Simulation summary

With LAK with a full core hole on r2SCAN geometries, we obtain for an O atom (neighbours Ga at 1.85 Å (which has 4 O), Ga at 1.85 Å (4 O), Ga at 1.93 Å (5 O)) in amorphous Ga2O3 (defect-free, quenched sample 3, 1 eV broadening, energy scale calibrated to ZnO's measured peak) (remark: not checked against measurements; a learned potential made the glass) a σ$_{peak}$ (O K-edge absorption, 1st of 4 peaks) of 1.27 Mb, an O K-edge XANES peak height (absolute cross section, 2nd of 4 peaks) of 0.96 Mb, an O K-edge XANES intensity at the top of peak 3 of 4 (as a cross section) of 0.95 Mb and an oxygen K-edge X-ray absorption cross section at peak 4 of 4 of 0.47 Mb.

Calculations on CH$_{3}$C overlayer on CsCl-structured RuSi(110) with both Ru and Si exposed (0.97 nm² cell) with RPBE//rev-vdW-DF2 (remark: not checked against measurements; a forced packing, past saturation) yield an average formation energy per adsorbate at a coverage of 11.3 nm⁻², relative to gas-phase CH$_{4}$ and H$_{2}$ of 3.75 eV and an average formation energy per adsorbate at a coverage of 12.3 nm⁻², relative to gas-phase CH$_{4}$ and H$_{2}$ of 4.08 eV.

With RPBE//rev-vdW-DF2, we obtain for cyclo[C(CHC)CH(O)CHCCHCH]* on Ru(10$\bar{1}$1) (remark: the same calculation in rev-vdW-DF2 missed its lab check) a formation energy referenced to gas-phase CH$_{4}$, H$_{2}$O and H$_{2}$ of 10.25 eV.

Calculations on the reaction Si-O + HBr → Si-Br + H-O of one molecule with one Si-O bond in P-doped amorphous SiO2 (PSG) with eight Si atoms for every P atom (simulation cell Si$_{32}$P$_{4}$O$_{74}$) (lowest found in a search over such bonds) with r2SCAN+rVV10 (remark: barely checked against measurements; the glass is a bond-switching model; probably about 0.2 eV too low, to judge by coupled cluster on molecules) yield a TS energy (relative to the isolated molecule and bare glass) of 0.54 eV.

With B3LYP-D4/C-PCM, we obtain for the second transition state in the aqueous cleavage of the Si-Si bond of Si(OH)2F-SiH3 (a cluster model of silicon) by HF2⁻ (3 further explicit waters, etchant at 1 mol/L, associative path; at this point: Si-Si breaks) a Si–Si distance to the leaving group of 3.213 Å and an imaginary frequency (absolute value) of 172 cm-1.

Calculations on H at an interstitial site in amorphous In-Zn oxide (In:Zn = 1:5 at. ratio) (charge +1, as a hydroxyl whose O is bonded to Zn at 1.94 Å, Zn at 1.97 Å, Zn at 2.40 Å, with the next O 1.55 Å from H) with r2SCAN (remark: a learned potential made the glass; this method's wavenumbers just missed their lab check) yield a harmonic O–H stretch wavenumber of 2734 cm-1, a length of the O–H bond of 1.014 Å and a Bader charge on H of 0.62 e.

With r2SCAN ΔSCF, we obtain for an Al–F defect pair (Al$_{Si}$–F$_{O}$) in α-quartz SiO$_{2}$ (charge 0, atom: F with 1 Si at 1.66 Å and 1 Al at 1.89 Å, part of the defect) (remark: such values missed their lab check, which had only other elements) a F 1s binding energy minus that of fluorine substituting for oxygen in charge state +1 of -1.66 eV, a F 1s BE shift due to initial-state effects, relative to the F-on-O defect at q = +1 of -1.87 eV and a final-state contribution to the F 1s core-level shift relative to F on the O site in charge state +1 of 0.21 eV.

With ωB97M-V//ωB97X-D3(BJ), we obtain for the gas-phase DEA reaction e⁻ + LaBr → La + Br⁻ (remark: not checked against measurements; includes a large, rough spin-orbit shift; a ground state's spin is unsure; spin-contaminated; an atom's spin-orbit lowering may be too small) a thermochemical threshold at 0 K of 1.14 eV.

With r2SCAN+rVV10, we obtain for B2H6 adsorbed on a free monolayer of MoS2, with one top S in 16 missing (coverage 0.72 per nm², intact) a min. nonbonded d(B···S), B in adsorbate, S in surface of 3.43 Å and a largest Δd(B-H) on adsorption of 0.005 Å.

With RPBE at r2SCAN's lattice, we obtain for a B–F defect pair (B$_{C}$–F$_{i}$) in 4H-SiC (space group P6$_{3}$mc, hexagonal) (4H polytype, charge 0, Cs symmetry) a B-F bond distance at the defect site of 1.486 Å.

With r2SCAN+rVV10, we obtain for the reaction AsH2* → AsH* + H* (decomposition of an adsorbed fragment; the group's H moves to a surface Si atom that is two bonds from its site, and its As atom bonds to a surface Si atom that is two bonds from its site) at the two atoms of one dimer (Si-AsH2 and Si-H) on clean Si(001)-(2×1) apart from the reaction site (2.36 nm² cell) (remark: this method missed its lab check on barriers; a bare dimer is flat rather than buckled in some state; a spin crossing wasn't calculated) an activation energy of 0.64 eV.

Calculations on an O atom (bonded to 2 In and 2 Zn; 3.39 Å from the defect) at an O vacancy (charge 0; the missing O was bonded to 3 In; nearest metals In at 1.8 Å, In at 1.9 Å, In at 2.7 Å, Zn at 3.0 Å and Zn at 3.3 Å) in amorphous InZnO_x (In/Zn = 1/1) with LAK on r2SCAN geometries (remark: such values missed their lab check; a learned potential made the glass) yield a ¹⁷O quadrupolar coupling constant C_Q of -2.63 MHz.

With r2SCAN on r2SCAN+rVV10 geometries, we obtain for the reaction Si-O + H2O → Si-OH + H-O of one molecule with one Si-O bond in amorphous SiO$_{2}$ network averaging 1/6 OH group per Si atom (model stoichiometry Si$_{36}$O$_{75}$H$_{6}$) (at one 1.63 Å bond picked for a low transition state, with the attacked Si bonded to 4 O, and the leaving O to 2 Si at an angle of 138° to the bond) (remark: the same calculation in r2SCAN+rVV10 missed its lab check on reaction energies; the glass is a bond-switching model) a reaction energy ΔE referenced to the isolated molecule and the bare glass, negative if favorable of -0.15 eV.

With rev-vdW-DF2, we obtain for boron in-diffusion at Mo(110) (1.8 B atoms/nm², from its most stable site up to 2.15 Å deep to that 2.15 to 4.3 Å deep) (remark: not checked against measurements) an E$_{a}$ (overall, without ZPE) of 1.71 eV, a ΔE$_{ZPE}$ (transition state minus initial state) of -0.06 eV and a frequency prefactor evaluated at 300 °C of 1.6e+13 s⁻¹.

With ωB97M-V//ωB97X-D3(BJ), we obtain for the gas-phase dissociation GeH3Ph⁺ → GeH2Ph⁺ + H (remark: not checked against measurements) an energy change on dissociation at 0 K of 1.36 eV.

Calculations on the H interstitial in wurtzite BeO (charge +1) with HSE06 (remark: its small supercell probably lowers the symmetry) yield a minimum hydrogen–oxygen separation r$_{min}$ of 0.96 Å, a minimum hydrogen–beryllium separation r$_{min}$ of 1.77 Å, a distance from H to each of its 2nd to 3rd closest Be neighbors of 2.11 Å, a distance between H and its 4th closest Be neighbour of 2.13 Å, a distance from H to each of its 2nd to 3rd closest O neighbors of 2.13 Å and a distance between H and its 4th closest O neighbour of 2.16 Å.

With transition-state theory on HSE06-D3(BJ)//r2SCAN+rVV10, we obtain for MoO2Cl2 adsorbed on a full inhibitor layer of aniline (bound by aniline + OH* → C6H6N* + H2O; 2.7 per nm²) on amorphous TiO2 with 4.1 OH per nm² (1.46 nm² cell) (remark: not checked against measurements; one patch of a glass that a learned potential made; with estimated vibrations) an E$_{a}$(molecular desorption, 400 °C) in the Arrhenius rate law of 1.56 eV, a 250 °C rate constant for desorption as the intact molecule, as log10(k/s⁻¹) of 2.4, a 400 °C rate constant for desorption as the intact molecule, as log10(k/s⁻¹) of 5.8 and a 550 °C rate constant for desorption as the intact molecule, as log10(k/s⁻¹) of 7.9.

With transition-state theory on rev-vdW-DF2//r2SCAN+rVV10, we obtain for the reaction SiMe2(NMe2)2 → C6H17N2Si* + H* (by C-H scission; SiMe2(NMe2)2 = bis(dimethylamino)dimethylsilane) on clean W(110) (1.13 nm² cell, gas at 10 Pa) (remark: this method missed its lab check on sticking probabilities; assumes that the H is carried off; with estimated vibrations) a log10 of the net rate per site in s⁻¹ at 150 °C, ignoring competing reactions of 4.3, a log10 of the net rate per site in s⁻¹ at 250 °C, ignoring competing reactions of 4.3, a log10 of the net rate per site in s⁻¹ at 350 °C, ignoring competing reactions of 4.2 and a log10 of the net rate per site in s⁻¹ at 450 °C, ignoring competing reactions of 4.2.

With r2SCAN+rVV10, we obtain for the reaction WCl5 → WCl4* + Cl* at a full inhibitor layer of acetic acid (bound by AcOH → C2H3O2* + ½ H2; 5.6 per nm²) on clean TiN(100) surface (1.78 nm² cell) a r‡(W–Cl) for the reacting atoms of 4.68 Å and a r‡(Cl–Ti) for the reacting atoms of 3.03 Å.

Calculations on the gas-phase ligand exchange SiHCl3 + Si2H6 → SiH2Cl2 + SiH3SiH2Cl with ωB97X-D3(BJ) yield a length of the reacting Si–Cl bond in the first reactant of 2.03 Å, a Mayer bond order (MBO) of the reactive Si–Cl bond in the first reactant of 1.22, a Hirshfeld atomic charge on silicon in reactant 1 of 0.35 e, a length of the reacting Si–H bond in the second reactant of 1.49 Å, a Si–H Mayer bond order in the second reactant (reacting bond) of 0.95 and a reaction-site Si charge in the second reactant from Hirshfeld population analysis of 0.2 e.

With rev-vdW-DF2, we obtain for the elementary step *Mo(N(CH$_{3}$)$_{2}$)4 → *Mo(N(CH$_{3}$)$_{2}$)3 + *N(CH$_{3}$)$_{2}$ over the Si-terminated Mo$_{3}$Si (110) facet (remark: this method missed its lab check; no saddle was found on the path) a top of the proposed energy profile, with the gas-phase reactant as the zero of energy of -1.00 eV.

Calculations on P42/nmc-phase ZrO$_{2}$ whose cation sites are 3.12% Mn and whose O sites are 1.56% vacant, the vacancies compensating the dopant (stress-free, one quasi-random Zr31MnO63 cell) with HSE06 on r2SCAN+rVV10 geometries (remark: not checked against measurements) yield a highest occupied electronic level measured from that of the polar Pca2_1 structure, with energies lined up at the anions of -0.26 eV and a conduction-band offset relative to the polar Pca21 phase (anion-aligned) of 0.39 eV.

With r2SCAN+rVV10, we obtain for TiCl$_{4}$ adsorbed on the clean TaC(100) surface (coverage 0.78 per nm², intact) a net Bader charge of the adsorbate of -0.90 e and an adsorption-induced work function change of 0.57 eV.

Calculations on Y+Ta co-substituted ZrO$_{2}$ with the tetragonal P42/nmc structure (cation-site fractions: 6.25% Y, 6.25% Ta) (clamped to the polar phase's (001) plane at -2% biaxial strain, in its own lowest orientation, one quasi-random Zr28Y2Ta2O64 cell) with PBEsol (remark: the same calculation in r2SCAN+rVV10 missed its lab check) yield a ΔE relative to the polar Pca2_1 film of 5.2 meV per formula unit.